First-principles data

When Pb3O4 (P42/mbc) is measured, a = 8.8, c = 6.56 Å (minium). With r2SCAN meta-GGA, we obtain for lead tetroxide (Pb₃O₄) (P4₂/mbc, #135) a cell length a of 8.903 Å and a unit-cell edge length c of 6.629 Å. With DFT-LDA, we obtain for the (110) facet of Ti₃Cu₂ (I4/mmm, #139) (8.7 Å thin film) (remark: doubtful: it includes the strain energy of another functional's geometry) an E_surf of 2.0 J m-2. Calculations on the (001) facet of NbW₆Mo₅ (Immm, #71) (13.4 Å thin film) with BEEF-vdW (remark: doubtful: it includes the strain energy of another functional's geometry) yield an E_surf of 3.2 J m-2. With HSE06 hybrid DFT, we obtain for the Gd_Y defect (4-fold site) in Y₃Si₂ (P4/mbm, #127) (1 of 18 replaced) (remark: doubtful) a substitutional energy of 0.1 eV. Calculations on the (11-20) facet of TiTaZnC (R3m, #160) (9.2 Å thin film) with r2SCAN meta-GGA yield a D(E) averaged from about 0.2 eV below to about 0.2 eV above EF of 0.538 states/eV per atom. Calculations on Al substituting for Pb in La3PbC (R-3m) (1 in 7) with DFT (PBEsol) yield a substitutional energy of 1.2 eV. With DFT (PBEsol), we obtain for VW₂Fe₄Ga (Pmmm, #47) an E_f of 0.0 eV per atom. Calculations on the (100) facet of CoGaGe (P4/nmm, #129) (7.8 Å thin film) with DFT (PBEsol) yield a net magnetization of 0.0 Bohr magnetons per atom. With DFT (PBEsol), we obtain for the (11-20) surface of Ti4GeC2Bi (P-6m2) (7.9 Å film) an E_surf of 2.0 J m-2. Calculations on a (001) film of YPt4Ge (about 14 Å thick (on the ordered crystal's own axes)) with r2SCAN meta-GGA yield a D(E) averaged from about 0.2 eV below to about 0.2 eV above EF of 0.375 states/eV per atom. With r2SCAN meta-GGA, we obtain for Hf₄Bi₇Sb (I-42m, #121) a calculated electronic band gap of 0.0 eV. Calculations on the (110) surface of ZrPbO4 (I41md) (9.8 Å film) with r2SCAN meta-GGA yield an electron affinity of 6.3 eV. As measured, ZnSe (F-43m) has a surface energy of 0.6 J/m² ((110) face, fracture energy, fracture experiments). With DFT-LDA, we obtain for the (101) facet of zinc(II) selenide (ZnSe) (P4₂/mnm, #136) (10.4 Å thin film) (remark: doubtful: it includes the strain energy of another functional's geometry) an E_surf of 0.6 J m-2. With rVV10, we obtain for the neutral Se_Cu defect (next to 1 Cu, 2 S, 2 Se and 2 Zr) in Cu₂ZrSSeTe (P-1, #2) (24-site supercell, all Δμ = 0 relative to the elemental phases) (remark: doubtful: it includes the strain energy of another functional's geometry) a defect formation energy of 1.5 eV. Calculations on the (010) surface of Rh2CuAl8 (C2/m) (6.8 Å film) with AM05 yield an E_surf of 1.4 J m-2. With MACE-MPA-0 (machine-learned potential), we obtain for LaYPS (R3m, #160) an E_f of -1.9 eV per atom. Calculations on BaSrRu₂O₆ (Imm2, #44) with SCAN (remark: doubtful) yield a volume of 12 A^3/atom. With HSE06 hybrid DFT, we obtain for the (311) surface of L12 NbRu3 (Pm-3m) (7.0 Å film) a D(E) averaged from about 0.2 eV below to about 0.2 eV above EF of 0.716 states/eV per atom. With MACE-MPA-0 (machine-learned potential), we obtain for Au2Ag7 (P-31m) an E_f of 0.0 eV per atom. Calculations on the (11-20) facet of scandium monoselenide (ScSe) (P6₃/mmc, #194) (7.5 Å thin film) with DFT (PBEsol) yield an E_surf of 1.0 J m-2. Calculations on the (010) facet of MgHgSe₂ (Cm, #8) (6.4 Å thin film) with HSE03 yield an ionisation energy of 6.1 eV. Calculations on an isolated sheet of SbAsTe₃ (Pnma, #62) (thickness 1 layer) with PBEsol+D3 yield an ionisation energy of 4.6 eV. With HISS+SOC, we obtain for the (100) surface of CsRbH2Cl4 (I422) (7.2 Å film) an electron affinity of 1.3 eV. Calculations on Cd₅SSeTe₃ (R3m, #160) with Stillinger-Weber (force field) yield a wavenumber of the lowest-lying optical phonon at the Brillouin zone centre (negative if imaginary) of 33.53 cm-1.